Within r2SCAN, Zn$_{2}$InGa$_{3}$ [C2/m, monoclinic] is found to have a states at the Fermi level per eV per atom of its element (Zn 3d) of 0.011, a states at the Fermi level per eV per atom of its element (In 5s) of 0.095, a states at the Fermi level per eV per atom of its element (In 5p) of 0.29, a states at the Fermi level per eV per atom of its element (Ga 4s) of 0.086 and a states at the Fermi level per eV per atom of its element (Ga 4p) of 0.29. Within r²SCAN+rVV10, K$_{2}$InP$_{2}$S$_{7}$ [C2/m, monoclinic] is found to have a mean Bader charge (K) of 0.85 e, a mean Bader charge (In) of 1.45 e, a mean Bader charge (P) of 1.50 e and a mean Bader charge (S) of -0.88 e. Within r2SCAN, PrCoGe$_{3}$ [I4mm, tetragonal] is found to have an elastic constant (C11) of 189 GPa, an elastic constant (C12) of 66.0 GPa, an elastic constant (C13) of 62.8 GPa, an elastic constant (C33) of 184 GPa, an elastic constant (C44) of 51.8 GPa and an elastic constant (C66) of 61.8 GPa. Pb2TeI2 [P-3m1] was studied in r²SCAN+rVV10, where its mean Bader basin volume (Pb) equals 27.2 Å³, its mean Bader basin volume (Te) equals 41.4 Å³ and its mean Bader basin volume (I) equals 49.6 Å³.